Calculated properties

formula; symmetry; functional; remark; excess enthalpy over a mechanical mixture of Cc Cu₂SiSe₃ and Cc Cu₂SiTe₃ [meV atom⁻¹]
triclinic Cu₄Si₂TeSe₅; P1, #1; revPBE0; doubtful: it includes the strain energy of another functional's geometry; 16.61